Simulation summary

Al5Hf3B in R32 by DFT (PBEsol) (remark: doubtful: the cell and its end members may not have kept one structure) → energy of mixing ΔE_mix (reference states: HfB2 and HfAl2, both in space group P6/mmm) 254.4 meV/atom